Relaxed structures from a DFT study of these cases:
- HfCl4 adsorbed on a full inhibitor layer of aniline (bound by aniline → aniline*; 0.9 per nm²) on amorphous Al2O3 with 7.2 F per nm²
- the reaction F* + HfCl4 → Cl* + HfFCl3 at a full inhibitor layer of aniline (bound by aniline → aniline*; 0.9 per nm²) on amorphous Al2O3 with 7.2 F per nm²
- the reaction HfCl4 → HfCl3* + Cl* at a full inhibitor layer of aniline (bound by aniline → aniline*; 0.9 per nm²) on amorphous Al2O3 with 7.2 F per nm²
- the reaction [C6H7N]* + HfCl4 → [C6H7N]·HfCl4 at a full inhibitor layer of aniline (bound by aniline → aniline*; 0.9 per nm²) on amorphous Al2O3 with 7.2 F per nm²

They can include metastable forms and reference structures, such as a clean host or a free molecule. Learned potentials proposed many of the starting structures, and made any amorphous part.

A slab (Al36C6Cl4F8H13HfNO53), relaxed in r2SCAN+rVV10 with the first 52 atoms held:
122
Lattice="10.3634 0 0 -0.0736 10.699 0 0 0 27.5" pbc="T T F"
H 0.559 4.656 6
H 9.607 0.713 6.199
H 5.632 10.403 6.731
O 0.467 5.129 6.829
O 9.748 10.666 6.761
H 9.216 6.821 7.071
O 5.081 10.394 7.52
H 5.85 3.325 7.611
H 1.074 0.032 7.696
O 8.667 6.339 7.703
O 9.895 2.857 7.856
O 7.309 9.059 7.923
O 7.394 1.112 8.008
O 5.21 2.731 8.013
O 2.407 3.369 8.13
Al 9.449 4.684 8.081
Al 1.776 5.05 8.104
O 2.843 6.349 8.106
Al 8.641 10.293 8.097
O 1.708 0.529 8.281
Al 1.059 2.227 8.485
Al 5.694 1.061 8.626
O 7.882 4.029 8.639
O 9.609 8.793 8.656
Al 8.473 2.212 8.85
Al 5.698 9.097 8.78
Al 8.071 7.672 8.858
O 3.776 9.044 9.201
Al 3.864 3.176 9.336
O 0.419 4.942 9.326
O 9.387 0.712 9.424
Al 3.141 7.388 9.432
O 4.031 1.361 9.509
O 6.329 7.542 9.528
Al 2.936 10.63 9.5
O 5.972 10.427 9.972
Al 6.879 4.149 10.114
O 0.801 2.328 10.245
O 5.134 4.168 10.174
Al 10.305 8.272 10.16
O 1.593 7.613 10.329
O 9.011 7.104 10.36
O 7.605 2.534 10.503
O 2.728 4.054 10.619
Al 0.226 0.58 10.739
O 4.096 6.629 10.674
Al 0.954 4.024 10.781
O 1.936 10.629 10.955
O 7.274 5.504 11.122
Al 5.875 6.843 11.183
O 9.971 9.604 11.252
Al 4.009 4.947 11.604
Al 8.879 5.942 11.707
Al 5.912 10.096 11.683
O 10.066 4.607 11.883
Al 8.146 1.852 12.038
Al 1.986 7.241 12.041
O 9.819 1.267 12.229
O 6.353 8.37 12.195
O 7.041 0.559 12.48
O 2.468 5.628 12.516
O 5.216 5.709 12.645
O 0.306 7.444 12.663
Al 2.612 10.421 12.69
O 4.478 10.549 12.665
Al 10.091 9.141 12.904
O 2.765 8.536 12.967
O 8.076 3.24 13.119
O 2.33 1.434 13.333
O 5.261 2.466 13.32
O 8.628 5.926 13.522
O 0.905 10.198 13.586
Al 0.487 1.222 13.734
Al 9.549 4.305 13.722
Al 5.728 0.694 13.937
F 0.43 3.017 13.888
Al 7.054 8.416 13.916
O 8.842 8.556 13.967
Al 3.643 2.342 14.056
Al 6.677 3.155 14.209
Al 2.269 5.239 14.265
Al 5.129 5.911 14.393
Al 9.967 6.955 14.357
O 3.286 3.919 14.526
O 0.558 5.433 14.483
O 6.614 9.95 14.631
Al 2.768 8.148 14.72
O 3.47 6.537 14.818
O 6.482 7.032 14.813
O 9.533 1.187 15.039
O 6.186 4.614 15.001
F 4.3 1.062 15.082
O 6.882 1.657 15.09
F 1.064 7.888 15.15
Al 7.958 0.311 15.378
O 8.736 4.081 15.434
Al 7.627 5.635 15.468
F 3.436 9.393 15.543
F 9.02 6.747 15.872
Al 9.544 2.655 16.142
F 0.738 3.025 16.571
F 8.402 10.05 16.694
N 7.065 5.779 17.407
F 8.637 2.003 17.459
H 5.135 3.922 17.579
C 5.64 6.014 17.643
C 4.765 4.935 17.695
H 5.869 8.156 17.747
C 5.182 7.318 17.789
H 7.336 4.926 17.897
C 3.41 5.166 17.909
H 7.595 6.534 17.85
H 2.727 4.327 17.952
C 3.828 7.538 18.019
C 2.943 6.466 18.077
Cl 6.232 0.403 18.198
H 3.476 8.553 18.154
Cl 0.521 0.116 18.268
H 1.891 6.645 18.267
Hf 8.556 0.096 18.773
Cl 8.318 8.555 19.491
Cl 8.57 1.335 20.733

A slab (Al36C6Cl4F8H13HfNO53), relaxed in r2SCAN+rVV10 with the first 52 atoms held:
122
Lattice="10.3634 0 0 -0.0736 10.699 0 0 0 27.5" pbc="T T F"
H 0.559 4.656 6
H 9.607 0.713 6.199
H 5.632 10.403 6.731
O 0.467 5.129 6.829
O 9.748 10.666 6.761
H 9.216 6.821 7.071
O 5.081 10.394 7.52
H 5.85 3.325 7.611
H 1.074 0.032 7.696
O 8.667 6.339 7.703
O 9.895 2.857 7.856
O 7.309 9.059 7.923
O 7.394 1.112 8.008
O 5.21 2.731 8.013
O 2.407 3.369 8.13
Al 9.449 4.684 8.081
Al 1.776 5.05 8.104
O 2.843 6.349 8.106
Al 8.641 10.293 8.097
O 1.708 0.529 8.281
Al 1.059 2.227 8.485
Al 5.694 1.061 8.626
O 7.882 4.029 8.639
O 9.609 8.793 8.656
Al 8.473 2.212 8.85
Al 5.698 9.097 8.78
Al 8.071 7.672 8.858
O 3.776 9.044 9.201
Al 3.864 3.176 9.336
O 0.419 4.942 9.326
O 9.387 0.712 9.424
Al 3.141 7.388 9.432
O 4.031 1.361 9.509
O 6.329 7.542 9.528
Al 2.936 10.63 9.5
O 5.972 10.427 9.972
Al 6.879 4.149 10.114
O 0.801 2.328 10.245
O 5.134 4.168 10.174
Al 10.305 8.272 10.16
O 1.593 7.613 10.329
O 9.011 7.104 10.36
O 7.605 2.534 10.503
O 2.728 4.054 10.619
Al 0.226 0.58 10.739
O 4.096 6.629 10.674
Al 0.954 4.024 10.781
O 1.936 10.629 10.955
O 7.274 5.504 11.122
Al 5.875 6.843 11.183
O 9.971 9.604 11.252
Al 4.009 4.947 11.604
Al 8.879 5.941 11.711
Al 5.901 10.092 11.681
O 10.067 4.599 11.892
Al 8.138 1.845 12.041
Al 1.986 7.233 12.04
O 9.815 1.273 12.222
O 6.349 8.382 12.22
O 7.019 0.561 12.48
O 2.472 5.62 12.522
O 5.213 5.728 12.64
O 0.303 7.432 12.652
Al 2.603 10.422 12.682
O 4.47 10.543 12.668
Al 10.084 9.133 12.903
O 2.762 8.533 12.966
O 8.055 3.241 13.111
O 2.302 1.43 13.312
O 5.203 2.491 13.275
O 8.616 5.911 13.528
O 0.904 10.185 13.584
Al 0.466 1.206 13.731
Al 9.538 4.291 13.727
Al 5.731 0.698 13.929
Al 3.609 2.336 14.046
F 0.414 3.002 13.961
Al 7.06 8.474 13.963
O 8.845 8.527 13.958
Al 6.615 3.184 14.153
Al 2.26 5.228 14.27
Al 9.957 6.947 14.345
Al 5.139 5.97 14.381
O 0.547 5.426 14.484
O 3.2 3.872 14.586
Al 2.765 8.144 14.712
O 6.643 10.007 14.708
O 3.462 6.527 14.818
O 6.477 7.075 14.848
O 9.507 1.172 15.003
O 6.173 4.651 14.952
F 4.271 1.04 15.054
O 6.804 1.705 15.058
F 1.067 7.87 15.138
O 8.719 4.08 15.43
Al 7.627 5.633 15.451
Al 7.923 0.436 15.565
F 3.536 9.285 15.594
F 9.013 6.759 15.869
Al 9.421 2.61 16.126
F 8.417 9.871 16.657
F 0.46 2.937 16.929
F 8.304 1.669 17.097
Cl 0.882 10.229 17.345
N 7.14 5.69 17.401
H 4.937 7.169 17.608
C 5.806 5.207 17.723
C 4.752 6.109 17.746
H 7.225 6.658 17.739
H 6.422 3.152 17.881
C 5.591 3.848 17.914
H 7.837 5.168 17.932
C 3.46 5.636 17.962
H 2.636 6.34 17.998
C 4.297 3.388 18.114
C 3.227 4.279 18.135
H 4.121 2.328 18.25
H 2.219 3.911 18.273
Hf 9.358 9.33 18.47
Cl 10.241 7.207 18.856
Cl 7.069 8.654 18.861
Cl 9.53 10.614 20.373

A slab (Al36C6Cl4F8H13HfNO53), relaxed in r2SCAN+rVV10 with the first 52 atoms held:
122
Lattice="10.3634 0 0 -0.0736 10.699 0 0 0 27.5" pbc="T T F"
H 0.559 4.656 6
H 9.607 0.713 6.199
H 5.632 10.403 6.731
O 0.467 5.129 6.829
O 9.748 10.666 6.761
H 9.216 6.821 7.071
O 5.081 10.394 7.52
H 5.85 3.325 7.611
H 1.074 0.032 7.696
O 8.667 6.339 7.703
O 9.895 2.857 7.856
O 7.309 9.059 7.923
O 7.394 1.112 8.008
O 5.21 2.731 8.013
O 2.407 3.369 8.13
Al 9.449 4.684 8.081
Al 1.776 5.05 8.104
O 2.843 6.349 8.106
Al 8.641 10.293 8.097
O 1.708 0.529 8.281
Al 1.059 2.227 8.485
Al 5.694 1.061 8.626
O 7.882 4.029 8.639
O 9.609 8.793 8.656
Al 8.473 2.212 8.85
Al 5.698 9.097 8.78
Al 8.071 7.672 8.858
O 3.776 9.044 9.201
Al 3.864 3.176 9.336
O 0.419 4.942 9.326
O 9.387 0.712 9.424
Al 3.141 7.388 9.432
O 4.031 1.361 9.509
O 6.329 7.542 9.528
Al 2.936 10.63 9.5
O 5.972 10.427 9.972
Al 6.879 4.149 10.114
O 0.801 2.328 10.245
O 5.134 4.168 10.174
Al 10.305 8.272 10.16
O 1.593 7.613 10.329
O 9.011 7.104 10.36
O 7.605 2.534 10.503
O 2.728 4.054 10.619
Al 0.226 0.58 10.739
O 4.096 6.629 10.674
Al 0.954 4.024 10.781
O 1.936 10.629 10.955
O 7.274 5.504 11.122
Al 5.875 6.843 11.183
O 9.971 9.604 11.252
Al 4.009 4.947 11.604
Al 8.878 5.943 11.706
Al 5.912 10.095 11.682
O 10.065 4.607 11.883
Al 8.146 1.854 12.037
Al 1.986 7.242 12.042
O 9.817 1.264 12.232
O 6.357 8.37 12.194
O 7.038 0.563 12.479
O 2.47 5.628 12.517
O 5.217 5.712 12.646
O 0.306 7.447 12.663
Al 2.612 10.423 12.69
O 4.478 10.548 12.661
Al 10.092 9.143 12.906
O 2.765 8.537 12.968
O 8.073 3.241 13.12
O 2.329 1.435 13.33
O 5.255 2.467 13.315
O 8.629 5.933 13.52
O 0.906 10.2 13.588
Al 0.488 1.223 13.736
Al 9.548 4.308 13.721
Al 5.723 0.695 13.931
F 0.425 3.016 13.88
Al 7.057 8.415 13.917
O 8.846 8.565 13.977
Al 3.639 2.345 14.058
Al 6.671 3.156 14.205
Al 2.271 5.24 14.268
Al 5.133 5.913 14.396
Al 9.97 6.956 14.358
O 3.286 3.92 14.529
O 0.56 5.435 14.48
O 6.614 9.952 14.621
Al 2.772 8.149 14.723
O 3.473 6.536 14.822
O 6.484 7.033 14.819
O 9.533 1.186 15.05
O 6.19 4.615 15
F 4.297 1.059 15.076
O 6.871 1.659 15.09
F 1.067 7.889 15.152
Al 7.955 0.321 15.363
O 8.747 4.088 15.43
Al 7.632 5.631 15.474
F 3.45 9.389 15.544
F 9.022 6.751 15.875
Al 9.564 2.667 16.144
F 0.77 3.034 16.532
F 8.241 10.152 16.782
N 7.08 5.757 17.415
F 8.662 2.097 17.493
H 5.18 3.872 17.594
C 4.794 4.88 17.706
C 5.651 5.973 17.656
C 5.175 7.269 17.807
H 5.853 8.116 17.774
H 7.36 4.899 17.891
C 3.435 5.091 17.914
H 7.603 6.512 17.866
H 2.765 4.24 17.956
C 3.817 7.469 18.03
Cl 0.497 0.121 18.146
C 2.947 6.384 18.078
H 3.448 8.478 18.171
H 1.891 6.547 18.265
Cl 6.238 0.68 18.477
Hf 8.569 0.231 18.842
Cl 8.286 8.705 19.586
Cl 8.851 1.477 20.778

A slab (Al36C6F8H13NO53), relaxed in r2SCAN+rVV10 with the first 52 atoms held:
117
Lattice="10.3634 0 0 -0.0736 10.699 0 0 0 25" pbc="T T F"
H 0.559 4.656 6
H 9.607 0.713 6.199
H 5.632 10.403 6.731
O 0.467 5.129 6.829
O 9.748 10.666 6.761
H 9.216 6.821 7.071
O 5.081 10.394 7.52
H 5.85 3.325 7.611
H 1.074 0.032 7.696
O 8.667 6.339 7.703
O 9.895 2.857 7.856
O 7.309 9.059 7.923
O 7.394 1.112 8.008
O 5.21 2.731 8.013
O 2.407 3.369 8.13
Al 9.449 4.684 8.081
Al 1.776 5.05 8.104
O 2.843 6.349 8.106
Al 8.641 10.293 8.097
O 1.708 0.529 8.281
Al 1.059 2.227 8.485
Al 5.694 1.061 8.626
O 7.882 4.029 8.639
O 9.609 8.793 8.656
Al 8.473 2.212 8.85
Al 5.698 9.097 8.78
Al 8.071 7.672 8.858
O 3.776 9.044 9.201
Al 3.864 3.176 9.336
O 0.419 4.942 9.326
O 9.387 0.712 9.424
Al 3.141 7.388 9.432
O 4.031 1.361 9.509
O 6.329 7.542 9.528
Al 2.936 10.63 9.5
O 5.972 10.427 9.972
Al 6.879 4.149 10.114
O 0.801 2.328 10.245
O 5.134 4.168 10.174
Al 10.305 8.272 10.16
O 1.593 7.613 10.329
O 9.011 7.104 10.36
O 7.605 2.534 10.503
O 2.728 4.054 10.619
Al 0.226 0.58 10.739
O 4.096 6.629 10.674
Al 0.954 4.024 10.781
O 1.936 10.629 10.955
O 7.274 5.504 11.122
Al 5.875 6.843 11.183
O 9.971 9.604 11.252
Al 4.009 4.947 11.604
Al 8.876 5.945 11.703
Al 5.901 10.091 11.683
O 10.067 4.61 11.879
Al 8.141 1.838 12.035
Al 1.988 7.243 12.043
O 9.813 1.252 12.24
O 6.352 8.37 12.202
O 7.028 0.555 12.476
O 2.478 5.631 12.519
O 5.216 5.718 12.638
O 0.31 7.449 12.66
Al 2.601 10.426 12.692
O 4.469 10.544 12.666
Al 10.081 9.145 12.906
O 2.765 8.536 12.983
O 8.068 3.229 13.103
O 2.312 1.422 13.342
O 5.248 2.457 13.31
O 8.627 5.929 13.513
O 0.894 10.192 13.606
Al 9.559 4.296 13.7
Al 0.453 1.212 13.771
Al 5.742 0.686 13.938
F 0.427 3.006 13.883
Al 7.06 8.437 13.933
Al 3.634 2.327 14.049
O 8.846 8.542 13.97
Al 6.67 3.143 14.192
Al 2.276 5.228 14.261
Al 9.971 6.955 14.349
Al 5.144 5.925 14.381
O 3.265 3.893 14.542
O 0.569 5.438 14.47
O 6.615 9.962 14.65
Al 2.771 8.135 14.727
O 3.481 6.523 14.831
O 6.491 7.036 14.822
O 6.19 4.616 14.961
F 4.286 1.04 15.077
O 9.513 1.188 15.108
O 6.848 1.665 15.111
F 1.069 7.879 15.162
O 8.767 4.113 15.364
Al 7.657 5.62 15.397
Al 7.925 0.332 15.525
F 3.422 9.326 15.641
F 9.021 6.749 15.868
Al 9.48 2.697 16.181
F 0.702 2.966 16.62
F 8.119 10.196 16.928
N 7.166 5.479 17.363
F 8.429 2.416 17.452
H 5.153 3.731 17.497
H 7.38 4.51 17.613
C 4.84 4.752 17.684
C 5.778 5.779 17.675
H 6.134 7.896 17.842
H 2.767 4.255 17.905
C 3.503 5.051 17.916
H 7.78 6.069 17.92
C 5.398 7.098 17.886
C 3.115 6.366 18.148
C 4.061 7.386 18.134
H 2.073 6.598 18.337
H 3.764 8.412 18.302

A slab (Al36C6Cl4F8H13HfNO53), relaxed in r2SCAN+rVV10 with the first 52 atoms held:
122
Lattice="10.3634 0 0 -0.0736 10.699 0 0 0 27.5" pbc="T T F"
H 0.559 4.656 6
H 9.607 0.713 6.199
H 5.632 10.403 6.731
O 0.467 5.129 6.829
O 9.748 10.666 6.761
H 9.216 6.821 7.071
O 5.081 10.394 7.52
H 5.85 3.325 7.611
H 1.074 0.032 7.696
O 8.667 6.339 7.703
O 9.895 2.857 7.856
O 7.309 9.059 7.923
O 7.394 1.112 8.008
O 5.21 2.731 8.013
O 2.407 3.369 8.13
Al 9.449 4.684 8.081
Al 1.776 5.05 8.104
O 2.843 6.349 8.106
Al 8.641 10.293 8.097
O 1.708 0.529 8.281
Al 1.059 2.227 8.485
Al 5.694 1.061 8.626
O 7.882 4.029 8.639
O 9.609 8.793 8.656
Al 8.473 2.212 8.85
Al 5.698 9.097 8.78
Al 8.071 7.672 8.858
O 3.776 9.044 9.201
Al 3.864 3.176 9.336
O 0.419 4.942 9.326
O 9.387 0.712 9.424
Al 3.141 7.388 9.432
O 4.031 1.361 9.509
O 6.329 7.542 9.528
Al 2.936 10.63 9.5
O 5.972 10.427 9.972
Al 6.879 4.149 10.114
O 0.801 2.328 10.245
O 5.134 4.168 10.174
Al 10.305 8.272 10.16
O 1.593 7.613 10.329
O 9.011 7.104 10.36
O 7.605 2.534 10.503
O 2.728 4.054 10.619
Al 0.226 0.58 10.739
O 4.096 6.629 10.674
Al 0.954 4.024 10.781
O 1.936 10.629 10.955
O 7.274 5.504 11.122
Al 5.875 6.843 11.183
O 9.971 9.604 11.252
Al 4.009 4.947 11.604
Al 8.877 5.946 11.705
Al 5.893 10.089 11.679
O 10.073 4.614 11.882
Al 8.138 1.84 12.04
Al 1.986 7.24 12.04
O 9.81 1.258 12.238
O 6.344 8.377 12.212
O 7.026 0.545 12.472
O 2.478 5.63 12.518
O 5.217 5.718 12.64
O 0.307 7.44 12.655
Al 2.598 10.425 12.697
O 4.47 10.544 12.674
Al 10.076 9.135 12.903
O 2.758 8.538 12.972
O 8.067 3.262 13.08
O 2.298 1.42 13.35
O 5.22 2.484 13.253
O 8.623 5.921 13.518
O 0.884 10.184 13.606
Al 9.546 4.306 13.698
Al 0.438 1.197 13.769
Al 5.756 0.703 13.922
F 0.399 3 13.917
Al 7.06 8.453 13.942
Al 3.626 2.336 14.035
O 8.84 8.52 13.952
Al 6.635 3.182 14.122
Al 2.275 5.236 14.263
Al 9.965 6.952 14.349
Al 5.141 5.942 14.382
O 3.26 3.899 14.543
O 0.564 5.433 14.469
Al 2.761 8.146 14.719
O 6.631 9.97 14.706
O 3.477 6.538 14.821
O 6.489 7.049 14.823
O 6.875 1.71 15.001
O 6.188 4.627 14.96
F 4.316 1.07 15.063
O 9.487 1.205 15.101
F 1.063 7.875 15.157
O 8.769 4.112 15.408
Al 7.642 5.628 15.422
Al 7.844 0.364 15.636
F 3.404 9.381 15.58
F 9.022 6.736 15.871
Al 9.597 2.712 16.095
F 0.798 2.991 16.575
Cl 9.044 9.737 17.068
F 6.876 0.514 17.205
N 7.085 5.625 17.377
F 8.723 2.207 17.502
H 5.104 3.826 17.532
C 5.673 5.898 17.633
C 4.765 4.847 17.67
H 7.314 4.712 17.773
C 5.257 7.212 17.801
H 5.973 8.025 17.758
H 2.709 4.3 17.916
C 3.42 5.118 17.892
H 7.65 6.304 17.886
C 3.913 7.472 18.04
C 2.995 6.429 18.084
H 3.594 8.496 18.185
H 1.949 6.637 18.276
Hf 8.033 0.631 18.918
Cl 6.788 2.401 19.828
Cl 10.112 0.817 19.949
Cl 6.992 9.532 20.035

A slab (Al36C6ClF7H13NO53), relaxed in r2SCAN+rVV10 with the first 52 atoms held:
117
Lattice="10.3634 0 0 -0.0736 10.699 0 0 0 27.5" pbc="T T F"
H 0.559 4.656 6
H 9.607 0.713 6.199
H 5.632 10.403 6.731
O 0.467 5.129 6.829
O 9.748 10.666 6.761
H 9.216 6.821 7.071
O 5.081 10.394 7.52
H 5.85 3.325 7.611
H 1.074 0.032 7.696
O 8.667 6.339 7.703
O 9.895 2.857 7.856
O 7.309 9.059 7.923
O 7.394 1.112 8.008
O 5.21 2.731 8.013
O 2.407 3.369 8.13
Al 9.449 4.684 8.081
Al 1.776 5.05 8.104
O 2.843 6.349 8.106
Al 8.641 10.293 8.097
O 1.708 0.529 8.281
Al 1.059 2.227 8.485
Al 5.694 1.061 8.626
O 7.882 4.029 8.639
O 9.609 8.793 8.656
Al 8.473 2.212 8.85
Al 5.698 9.097 8.78
Al 8.071 7.672 8.858
O 3.776 9.044 9.201
Al 3.864 3.176 9.336
O 0.419 4.942 9.326
O 9.387 0.712 9.424
Al 3.141 7.388 9.432
O 4.031 1.361 9.509
O 6.329 7.542 9.528
Al 2.936 10.63 9.5
O 5.972 10.427 9.972
Al 6.879 4.149 10.114
O 0.801 2.328 10.245
O 5.134 4.168 10.174
Al 10.305 8.272 10.16
O 1.593 7.613 10.329
O 9.011 7.104 10.36
O 7.605 2.534 10.503
O 2.728 4.054 10.619
Al 0.226 0.58 10.739
O 4.096 6.629 10.674
Al 0.954 4.024 10.781
O 1.936 10.629 10.955
O 7.274 5.504 11.122
Al 5.875 6.843 11.183
O 9.971 9.604 11.252
Al 4.009 4.947 11.604
Al 8.876 5.944 11.702
Al 5.901 10.092 11.683
O 10.066 4.609 11.878
Al 8.141 1.839 12.035
Al 1.991 7.243 12.042
O 9.813 1.252 12.242
O 6.35 8.371 12.202
O 7.028 0.556 12.478
O 2.479 5.63 12.518
O 5.217 5.715 12.639
O 0.314 7.449 12.66
Al 2.602 10.427 12.694
O 4.47 10.545 12.669
Al 10.084 9.144 12.905
O 2.766 8.538 12.98
O 8.067 3.227 13.108
O 2.315 1.423 13.347
O 5.254 2.455 13.325
O 8.628 5.93 13.511
O 0.894 10.193 13.608
Al 9.557 4.297 13.7
Al 0.455 1.213 13.774
Al 5.742 0.688 13.94
F 0.425 3.005 13.884
Al 7.062 8.433 13.931
O 8.846 8.541 13.964
Al 3.636 2.326 14.058
Al 6.677 3.141 14.205
Al 2.277 5.228 14.261
Al 9.973 6.954 14.349
Al 5.144 5.922 14.382
O 3.267 3.895 14.545
O 0.57 5.436 14.467
O 6.62 9.962 14.648
Al 2.772 8.135 14.724
O 3.481 6.524 14.828
O 6.49 7.036 14.82
O 6.191 4.616 14.967
F 4.289 1.035 15.083
O 9.51 1.191 15.116
O 6.854 1.659 15.123
F 1.071 7.878 15.161
O 8.764 4.116 15.364
Al 7.656 5.624 15.401
Al 7.93 0.321 15.522
F 3.423 9.332 15.63
F 9.027 6.745 15.865
Al 9.484 2.708 16.186
F 0.714 2.965 16.606
Cl 8.216 9.918 17.298
N 7.163 5.521 17.365
F 8.446 2.463 17.476
H 5.219 3.698 17.539
H 7.417 4.57 17.648
C 4.866 4.711 17.702
C 5.763 5.772 17.67
H 6.037 7.904 17.798
H 2.812 4.14 17.931
C 3.518 4.963 17.927
H 7.752 6.158 17.896
C 5.332 7.08 17.856
C 3.078 6.266 18.131
C 3.985 7.32 18.098
H 3.648 8.339 18.242
H 2.027 6.46 18.312

A slab (Al36C6Cl4F8H13HfNO53), relaxed in r2SCAN+rVV10 with the first 52 atoms held:
122
Lattice="10.3634 0 0 -0.0736 10.699 0 0 0 27.5" pbc="T T F"
H 0.559 4.656 6
H 9.607 0.713 6.199
H 5.632 10.403 6.731
O 0.467 5.129 6.829
O 9.748 10.666 6.761
H 9.216 6.821 7.071
O 5.081 10.394 7.52
H 5.85 3.325 7.611
H 1.074 0.032 7.696
O 8.667 6.339 7.703
O 9.895 2.857 7.856
O 7.309 9.059 7.923
O 7.394 1.112 8.008
O 5.21 2.731 8.013
O 2.407 3.369 8.13
Al 9.449 4.684 8.081
Al 1.776 5.05 8.104
O 2.843 6.349 8.106
Al 8.641 10.293 8.097
O 1.708 0.529 8.281
Al 1.059 2.227 8.485
Al 5.694 1.061 8.626
O 7.882 4.029 8.639
O 9.609 8.793 8.656
Al 8.473 2.212 8.85
Al 5.698 9.097 8.78
Al 8.071 7.672 8.858
O 3.776 9.044 9.201
Al 3.864 3.176 9.336
O 0.419 4.942 9.326
O 9.387 0.712 9.424
Al 3.141 7.388 9.432
O 4.031 1.361 9.509
O 6.329 7.542 9.528
Al 2.936 10.63 9.5
O 5.972 10.427 9.972
Al 6.879 4.149 10.114
O 0.801 2.328 10.245
O 5.134 4.168 10.174
Al 10.305 8.272 10.16
O 1.593 7.613 10.329
O 9.011 7.104 10.36
O 7.605 2.534 10.503
O 2.728 4.054 10.619
Al 0.226 0.58 10.739
O 4.096 6.629 10.674
Al 0.954 4.024 10.781
O 1.936 10.629 10.955
O 7.274 5.504 11.122
Al 5.875 6.843 11.183
O 9.971 9.604 11.252
Al 4.009 4.947 11.604
Al 8.878 5.946 11.705
Al 5.893 10.089 11.678
O 10.073 4.613 11.883
Al 8.138 1.84 12.04
Al 1.987 7.24 12.04
O 9.81 1.258 12.239
O 6.344 8.377 12.21
O 7.026 0.546 12.472
O 2.477 5.629 12.518
O 5.217 5.718 12.64
O 0.308 7.439 12.655
Al 2.598 10.425 12.697
O 4.47 10.545 12.673
Al 10.077 9.136 12.903
O 2.758 8.539 12.973
O 8.068 3.261 13.082
O 2.298 1.42 13.35
O 5.222 2.483 13.257
O 8.622 5.92 13.519
O 0.884 10.184 13.607
Al 9.546 4.305 13.7
Al 0.438 1.197 13.77
Al 5.757 0.703 13.922
F 0.4 3 13.921
Al 7.06 8.452 13.939
O 8.84 8.519 13.949
Al 3.627 2.334 14.036
Al 6.638 3.181 14.127
Al 2.275 5.235 14.262
Al 9.965 6.952 14.348
Al 5.141 5.942 14.382
O 3.259 3.898 14.542
O 0.563 5.432 14.468
Al 2.762 8.145 14.72
O 6.632 9.969 14.703
O 3.476 6.537 14.819
O 6.488 7.051 14.821
O 6.874 1.708 15.007
O 6.189 4.628 14.96
F 4.314 1.067 15.063
O 9.486 1.205 15.102
F 1.063 7.874 15.155
O 8.765 4.112 15.412
Al 7.642 5.631 15.421
Al 7.845 0.361 15.635
F 3.408 9.374 15.587
F 9.024 6.736 15.87
Al 9.587 2.709 16.101
F 0.787 2.991 16.587
Cl 9.056 9.731 17.058
F 6.874 0.489 17.203
N 7.085 5.665 17.378
F 8.709 2.194 17.503
H 5.178 3.79 17.536
C 5.663 5.884 17.631
C 4.798 4.797 17.67
H 7.359 4.78 17.807
C 5.195 7.181 17.794
H 5.877 8.022 17.751
H 2.763 4.17 17.906
C 3.442 5.014 17.885
H 7.62 6.39 17.855
C 3.84 7.387 18.028
C 2.964 6.308 18.072
H 3.48 8.398 18.173
H 1.909 6.474 18.259
Hf 8.032 0.602 18.915
Cl 6.766 2.343 19.845
Cl 10.106 0.814 19.952
Cl 7.023 9.474 20.016
